Computed values

## Li2Sn5 (P4/mbm), r2SCAN structure
r2SCAN+SOC + Boltzmann transport with a constant mean free path results
remark: not checked against measurements
relative resistivity change in a transverse magnetic field (orbital effect, averaged over three axes, B times mean free path of 100 T nm): 8.3 %
relative resistivity change in a transverse magnetic field (orbital effect, averaged over three axes, B times mean free path of 1000 T nm): 150 %
longitudinal orbital magnetoresistance Δρ/ρ at Bℓ = 100 T nm, averaged over three axes: 3.2 %
longitudinal orbital magnetoresistance Δρ/ρ at Bℓ = 1000 T nm, averaged over three axes: 39 %